First-principles data

1T-PtSSe, nanosheet, 1L nanosheet / SevenNet-0 (machine-learned potential) (remark: doubtful: it includes the strain energy of another functional's geometry) / ΔHf: -0.35 eV per atom
TiSSe [P-3m1], nanosheet, 4 monolayers / DFT (LDA) / work function: 6.22 eV